Simulation summary

Crystal  Symmetry  measured  Functional  Remark  Incompressibility [GPa]
tetragonal Ba2BiI  P4/mmm  -  GGA-PBEsol  -  26
CO2  P42/mnm  CO2 (Pa-3): bulk modulus 6.35 GPa (150 K, adiabatic)  HSE06+D3  -  6
cubic NbRuCoTi  F-43m  -  GGA-PBEsol  not the ground state  218
rhombohedral Ac2SH4  R-3m  -  GGA-PBEsol  -  71
TaGeSe2  P63/mmc  -  GGA-PBEsol  -  73
orthorhombic Mg2PSb3  Cmc2_1  -  GAM  -  32
tetragonal TaVNi12In2  I4/mmm  -  PET-OMat-S (machine-learned potential)  -  180
trigonal Ca2YO3  P-3m1  -  GGA-PBEsol  -  131